Calculations on dicobalt hexacarbonyl tert-butylacetylene adsorbed on bare TiN(100) (coverage 0.56 per nm², intact) with r²SCAN+rVV10 (remark: partly dissociated, with a bond stretched by over 18%) yield a shortest bond from adsorbate Co to surface Ti of 2.93 Å, a shortest bond from adsorbate O to surface Ti of 2.23 Å, a largest change in Co-Co bond length on adsorption of 0.713 Å, a largest change in Co-C bond length on adsorption of 0.166 Å and a largest change in C-C bond length on adsorption of -0.044 Å.